Crystal & Case & Functional & Remark & Energy change on moving the solute from an interstitial site in bulk Cu to the most stable segregation site [eV] \\
\hline
H solute at the Σ9 (111)/(-1-15)[1-10] asymmetric tilt GB in fcc Cu & area per solute atom of 1.00 nm² & DFT-PBEsol & the same calculation in r2SCAN missed its lab check & -0.08 \\